Within r²SCAN, Ca2Cu3In (Fmmm) is found to have an interband ε_2 at 0.5 eV of 44, an interband ε_2 at 0.75 eV of 24, an interband ε_2 at 1 eV of 19, an interband ε_2 at 1.25 eV of 28, an interband ε_2 at 1.5 eV of 14 and an interband ε_2 at 2 eV of 6.2.

Within r²SCAN, MnPd4Cu4 (I4/mmm) is found to have a modulus of rigidity of 57.4 GPa, a modulus of elasticity in tension of 154 GPa, a Poisson's ratio σ of 0.34, a crystallographic density D_x of 10.1 g/cc, a bulk modulus of 164 GPa and a universal anisotropy index A^U of 1.2.

Ru5Ir (Cm) was studied in r²SCAN, where its reflectance at 450 nm equals 73 %, its reflectance at 550 nm equals 70 %, its reflectance at 633 nm equals 67 % and its reflectance at 650 nm equals 66 %.

Within r²SCAN+U shifted to the HSE06 gap, Ca(VO)2(PO4)2 (Fdd2) is found to have a refractive index for 589 nm light polarised parallel to the a-axis of 2.04, a b-axis refractive index at 589 nm of 1.85 and a refractive index at 589 nm for light polarized along c of 1.93.